| formula | symmetry | system | functional | remark | result | expt. |
|---|---|---|---|---|---|---|
| MnP-type FeAs | Pnma | +1.5% biaxial strain in the (100) plane, other dimensions held | LAK | - | largest single-site spin moment (m_max) 2.056 μ_B | unstrained FeAs (MnP type, Pnma): ordered moment = 0.5 μB (for Fe, double-helical magnetic order) |
| inverse Heusler Ti2CoSi | - | (001) plane strained biaxially by -1% | PBE | - | largest single-site spin moment (m_max) 1.161 μ_B; strain energy E_s 2.489 meV/atom; mean in-plane stress σ_∥ (positive = tensile) -2.330 GPa | - |
| Sc3HfV6Si6 | Amm2 | - | PBE | - | largest single-site spin moment (m_max) 0.400 μ_B | - |
| LaCr2BO6 | R32 | +1.5% shear strain between [1-100] and [0001] | PBE | - | largest single-site spin moment (m_max) 2.546 μ_B; strain energy E_s 0.236 meV/atom; stress in shear 0.477 GPa | - |
| KCoGe2O6 | C2/c | - | r2SCAN | - | largest single-site spin moment (m_max) 3.030 μ_B | - |
| EuCo2Si2 | I4/mmm | -2% biaxial strain in the (001) plane | PBE | - | largest single-site spin moment (m_max) 6.406 μ_B; strain energy E_s 9.316 meV/atom; mean in-plane stress σ_∥ (positive = tensile) -4.874 GPa | - |
| Gd2RhCuZn2 | Pnma | - | PBE+U | - | largest single-site spin moment (m_max) 6.970 μ_B | - |
| SrMgNi4O8 | I-4m2 | FM | AM05 | - | largest single-site spin moment (m_max) 0.633 μ_B | - |
| Gd2Au6Tl3 | R-3c | - | PBE+U | - | largest single-site spin moment (m_max) 6.930 μ_B | - |
| Sr2CrGaO5 | Ima2 | - | PBE+U | - | largest single-site spin moment (m_max) 2.900 μ_B | - |
| CdSnCu2O4 | C2 | - | PBE+D3(BJ) | - | largest single-site spin moment (m_max) 0.463 μ_B | - |
| SrScFeMnO6 | R3 | - | PBE+U | - | largest single-site spin moment (m_max) 4.270 μ_B | - |
| RuCrO4 | Pc | - | r2SCAN | - | largest single-site spin moment (m_max) 2.740 μ_B | - |
| MnFeO3 | R3c | under 12 GPa | PBE+U | - | largest single-site spin moment (m_max) 4.126 μ_B | - |
| Ta3Cr2Ga6 | Pmmn | - | PBE | - | largest single-site spin moment (m_max) 0.370 μ_B | - |
| RbNa2NiO3 | Pmmn | - | r2SCAN | - | largest single-site spin moment (m_max) 0.850 μ_B | - |
| MnNiSiO4 | Pnma | - | PBE+U | - | largest single-site spin moment (m_max) 4.620 μ_B | - |
| Li3Ni3TeO8 | R-3m | - | r2SCAN | - | largest single-site spin moment (m_max) 1.460 μ_B | - |
| MnBiSbTe4 | - | sheet, +2.4% biaxial strain in its plane | PBE+U | - | largest single-site spin moment (m_max) 4.594 μ_B | - |
| La2FeAlO6 | R-3 | (0001) plane strained biaxially by -0.75% | PBE | not the ground state | largest single-site spin moment (m_max) 3.780 μ_B; strain energy E_s 1.473 meV/atom; mean in-plane stress σ_∥ (positive = tensile) -2.734 GPa | - |
| Ba2Sr2V2O9 | P63/m | - | r2SCAN | - | largest single-site spin moment (m_max) 0.000 μ_B | - |
| Ti2NbVO8 | Cm | (001) plane strained biaxially by +1% | PBEsol | - | largest single-site spin moment (m_max) 1.354 μ_B; strain energy E_s 2.237 meV/atom; mean in-plane stress σ_∥ (positive = tensile) 3.256 GPa | - |
| VCuBr2F | P2/m | - | r2SCAN | - | largest single-site spin moment (m_max) 2.661 μ_B | - |
| MnHgS2 | P3m1 | - | LDA | not the ground state | largest single-site spin moment (m_max) 4.136 μ_B | - |